Simulation summary

Q: What does PBE+D3(BJ) give for a sheet of 1T-HfSe2 (P-3m1) (1 layer)?
A: The mean nearest-neighbor separation is 2.675 angstrom, the geometric thickness (center to center of the outermost atoms) is 3.173 angstrom and the unit-cell parameter a is 3.731 angstrom.

Q: What does PBE+D3(BJ) give for the (10-10) surface of LuF3 (P-3m1) (16.5 Å film)?
A: The γ$_{surf}$ is 0.5 J/m^2.

Task: estimate the SCAN result for a neutral sulfur vacancy (next to 4 Al) in rhombohedral CuInAl$_4$S$_8$ (R3m, rhombohedral) (28 atoms/cell).
Answer: calculated largest gap near E$_F$ 0.573 eV and calculated energy of the lowest unoccupied state relative to the highest occupied state 0.573 eV

Task: estimate the MACE-MPA-0+D3(BJ) (machine-learned potential) result for a neutral Hf vacancy in 1T-HfS2 (P-3m1) (under -3% of biaxial strain in the (0001) plane, 27-atom cell, Hf-rich) (remark: doubtful: the cell, or its vacuum, may be too small for this result).
Answer: energy of formation 7.2 eV